DFT results

crystal; space group; system; expt.; functional; result
molybdenum mononitride; P6₃mc; -; MoN (δ, hexagonal): bulk modulus = 345 GPa; PBEsol; bulk modulus 280 GPa
Ge5Si; P2/m; -; -; SevenNet-l3i5 (machine-learned potential); volume per atom 23.1 Å³ per atom
FeCo₄; C2/m; +1% strain applied along the [100] axis; unstrained Fe0.2Co0.8 (alloy): saturation moment per atom = 1.95 μB; PBEsol; total magnetic moment per atom 1.79 μ_B/atom
rhombohedral bismuth triselenide; R-3m; -; band gap = 0.27 eV (tetradymite, 298 K); revPBE+D3(BJ); theoretical bandgap energy 0.21 eV
TaPtS₄; P2/m; at a pressure of 0.5 GPa; -; r2SCAN+D3(BJ); electronic density of states near the Fermi level (within about 0.2 eV) 0.547 states/eV per atom
dicopper oxide; Pn-3m; +1.5% [001] uniaxial strain, lateral dimensions fixed; -; PBE; "nearest-neighbor distance averaged over all atoms 1.881 angstrom; shortest O nearest-neighbour distance 1.881 angstrom; longest O–neighbour distance in the first coordination sphere 1.881 angstrom"
rock-salt titanium mononitride; -; -1% (001) biaxial strain; -; PBEsol; "electronic density of states near the Fermi level (within about 0.2 eV) 0.394 states/eV per atom; Fermi-surface average of v_F 7.429 10⁵ m/s; strain energy per atom 4.391 meV/atom; avg. in-plane stress (+ = tension) -7.628 GPa"
HfZr2Nb2N5; R3m; -1.6% biaxial strain in the (0001) plane; -; PBE; volume per atom 11.3 Å³ per atom
Nb₂S₃Se; P3m1; -1% (0001) biaxial strain; -; PBE+D3(BJ); "a-axis length 3.297 angstrom; cell length c 12.11 angstrom; mass per unit volume 5.256 g cm⁻³; nearest-neighbor distance averaged over all atoms 2.477 angstrom; shortest Nb nearest-neighbour distance 2.442 angstrom; longest Nb–neighbour distance in the first coordination sphere 2.590 angstrom"
CdHg₃S₃Te; P3m1; -; -; Stillinger-Weber (force field); minimum optical phonon frequency ω_min at the Γ point (imaginary modes negative) 33.70 cm-1
Co₃NiGeSi₃; R3; -2% (0001) biaxial strain; -; PET-OMat-S (machine-learned potential); "strain energy per atom 10.28 meV/atom; avg. in-plane stress (+ = tension) -7.505 GPa"
GaAlN2; Pmn21; +2.4% uniaxial strain along [100], other dimensions held; -; HSE06@PBE; theoretical bandgap energy 3.89 eV
TaSiCSn; Pmm2; -; -; PBE; "electronic density of states near the Fermi level (within about 0.2 eV) 0.579 states/eV per atom; Fermi-surface average of v_F 3.533 10⁵ m/s"
KLaHf2O6; Fm-3m; -; -; AM05; volume per atom 13.7 Å³ per atom
KFeGeO₄; P31c; -; -; PBE+U; "a-axis length 5.444 angstrom; cell length c 9.393 angstrom"
CsBa₂PI₂; P-6m2; -; -; LDA; "mass per unit volume 4.732 g cm⁻³; nearest-neighbor distance averaged over all atoms 3.387 angstrom; a-axis length 4.572 angstrom; cell length c 13.42 angstrom; mean distance between the iodine site and the 6 closest atoms 3.633 angstrom"